Computed values

1. otherwise adsorbate-free InP(110) surface, reaction AsH3(g) + CH3* → AsH2* + CH4(g) (exchange with a surface group; the molecule's H atom bonds to the surface group's C atom, and the rest of the molecule stays on the surface) at a surface In atom, H adsorbed on a neighbouring P atom, 1.47 nm² slab cell: rev-vdW-DF2//r2SCAN+rVV10 (remark: not checked against measurements) ΔE_ads before reaction (negative if bound) -0.56 eV, energy change on going from the separated reactants to the separated products -1.09 eV, reaction energy from separated reactants to adsorbed products, before desorption -1.27 eV, desorption energy E_des (gaseous product) 0.19 eV
2. Mn_Si substitution at the coincidence-site-lattice interface between tetragonal MoSi₂(110) and β-Si₃N₄(0001), area per solute 0.53 nm², supercell with 3:1 surface cells, rotation angle 29.9°, in-plane strains in Si₃N₄ of 3.1% and 2.8%: DFT (r2SCAN) (remark: not checked against measurements; an idealized interface, with no sites tried inside the Si3N4; the fracture surfaces are metastable; includes a transfer of charge that parted faces wouldn't have) ΔE_seg (substitutional site in bulk MoSi₂ → Si₃N₄ fracture surface, < 0 if bound) -1.20 eV
3. Zn-Sn codoped zincblende GaN with 16.7% and 16.7% of the cations replaced, respectively, zero stress, one Ga₃₂Zn₈Sn₈N₄₈ special quasirandom structure (SQS): DFT (PBEsol) (remark: not checked against measurements) lattice constant a 4.584 Å
4. clean monoclinic HfO₂(-111) surface, N atom (bonded to 2 C and Si, and to Hf of the surface; one of 2 alike) of intact adsorbed SiH(NMe2)3, areal coverage of 0.76 per square nanometer: PBEsol ΔSCF on r2SCAN+rVV10 geometries (remark: not checked against measurements) N 1s core-level shift (CLS) referenced to N with 2 C and one Si as bonded neighbors in the free tris(dimethylamino)silane (3DMAS) molecule 0.15 eV
5. niobium nitride (P-6m2), diffusion of interstitial Fe: DFT (r2SCAN) QB(Fe, TS) from Bader charge analysis 0.10 e, local magnetic moment on Fe in the transition state 0.52 Bohr magnetons, relaxation volume at the saddle point 18.4 Å^3, closest Fe-N contact in the saddle-point configuration 1.73 Å, closest Fe-Nb contact in the saddle-point configuration 1.95 Å
6. CuAu-I ordered InGaAs₂ (P-4m2), Re_Ga defect, ordered alloy, lowest-energy configuration for each charge state: DFT (r2SCAN) (remark: not checked against measurements) charge-state +1 relaxation volume, Fermi level pinned to the valence band edge 1.0 Å^3, defect relaxation volume in charge state +1 at EF = E_CBM 16.4 Å^3, rate of change of the formation energy with equibiaxial tensile strain in (001), charge +1, Fermi level at the top of the valence band -31 meV/%, strain derivative of the defect formation energy, dE_f/dε, for uniaxial tensile stress along [100] (tetragonal cell axes), q = +1, EF at the VBM -15 meV/%
7. amorphous In-Ga oxide (In:Ga = 1:5), O atom (of a hydroxyl; neighbours Ga at 1.88 Å (which has 4 O), Ga at 1.89 Å (5 O); H at 1.043 Å; 1.04 Å from the defect) at interstitial H (charge +1; as a hydroxyl; nearest metals Ga at 2.3 Å, Ga at 2.6 Å, Ga at 2.8 Å, Ga at 2.8 Å and Ga at 2.8 Å): LAK with a full core hole on r2SCAN geometries (remark: such values missed their lab check; a learned potential made the glass) O K-edge NEXAFS onset shift referenced to the same atom without the defect 2.08 eV, change in oxygen K-edge X-ray absorption centroid energy from that of the same atom without the defect 1.17 eV
8. breaking of the Si-N bond by H₂F₃⁻(aq) in SiN_x modeled as the cluster Si(NH₂)(OH)₂-NHSiH₃, extra explicit waters: 3, etchant: 1 M, mechanism: associative: ωB97M-V/C-PCM//B3LYP-D4 (remark: this method missed its lab check; probably overstates the barrier, as another protonated group would leave first; ωB97M-V's Si-N barriers are far below those from measured etch rates) Gibbs free energy barrier at 25 °C (largest rise from the reactants or any preceding minimum) 43.2 kJ/mol, decadic logarithm of the Eyring–Polanyi rate per bond in s⁻¹ at 25 °C with etchant at 1 mol dm⁻³ 5.2
9. AlH(CH₃)₂* on RuAl(100) (Al-terminated) with 13.0 F per nm² pre-adsorbed, slab cell with a surface area of 1.07 nm²: rev-vdW-DF2 (remark: this method missed its lab check on clean surfaces; the surface itself rearranges; it binds differently on the clean surface) E_ads − E_ads(clean surface), positive if weaker 0.32 eV
10. Pd2Si (P-62m), Ti on Si's site, the lowest of the inequivalent sites: PBEsol on r2SCAN geometries (remark: not checked against measurements) dissolution energy of Ti with elemental bulk Ti and Si as reference states 0.80 eV
11. InF₃ surface with (01-12) orientation, reaction In(en)* + 3 F* → In vacancy + InF3(en)(g) (en = ethylenediamine) at a top In atom (originally bonded to 6 F), 1.17 nm² slab cell: r2SCAN+rVV10 (remark: not checked against measurements) E_des of the etch product 5.30 eV
12. arsenic on the gallium site near the HfO₂/GaAs(110) interface, 1.1 Å into the GaAs from interface 2, the lower (110) face of GaAs against HfO₂, site bonded to 3 As + 1 O: hybrid DFT (HSE06) (remark: one site in one model; the defect moves or rebonds away from this site) total spin moment in charge state -2 0.00 Bohr magnetons, minimum bond length at the As atom (As–As bond), charge state -2 2.461 Å, IAO-based partial atomic charge on As at total charge -2 0.16 e
13. amorphous In-Ga oxide (In:Ga = 1:2), O atom (bonded to 3 Ga; 3.95 Å from the defect) at interstitial H (charge +1; as a hydroxyl; nearest metals Ga at 2.6 Å, Ga at 2.6 Å, Ga at 2.7 Å, Ga at 3.1 Å and In at 3.3 Å): DFT (r2SCAN) (remark: such values missed their lab check; a learned potential made the glass; includes a lasting rearrangement of the glass) ¹⁷O C_Q 5.86 MHz, asymmetry ηQ of the quadrupole coupling tensor 0.10
14. reaction of Ti(CH₃)Cl₃ with SiHCl₃ to form Ti(SiCl₃)(CH₃)Cl₂ and HCl in the gas phase: transition-state theory with Eckart tunneling on PW6B95-D3(BJ)//ωB97X-D3(BJ) (remark: not checked against measurements) log₁₀[k∞(100 °C)/(cm³ molec⁻¹ s⁻¹)] -41.2, log₁₀[k∞(200 °C)/(cm³ molec⁻¹ s⁻¹)] -35.7, log₁₀[k∞(300 °C)/(cm³ molec⁻¹ s⁻¹)] -32.1, log₁₀[k∞(400 °C)/(cm³ molec⁻¹ s⁻¹)] -29.5
15. a-GaZnO (Ga:Zn = 2:1), O atom (bonded to 2 Ga and 1 Zn; 3.96 Å from the defect) at interstitial H (charge +1; as a hydroxyl; nearest metals Ga at 2.5 Å, Ga at 2.6 Å, Ga at 2.7 Å, Zn at 2.9 Å and Ga at 2.9 Å): HSE06 on r2SCAN geometries (remark: such values missed their lab check; a learned potential made the glass; includes a lasting rearrangement of the glass) ¹⁷O C_Q 4.75 MHz
16. the reaction H2* → 2 H* on Rh(211) precovered with 2.2 hfac per nm², 1.78 nm² cell, hfac: hexafluoroacetylacetonate: rev-vdW-DF2 (remark: not checked against measurements; it may split as it lands; the layer rearranges into a lower form than its reference; the search may have missed a lower arrangement of the layer) reaction energy at infinite separation of the adsorbed species -0.57 eV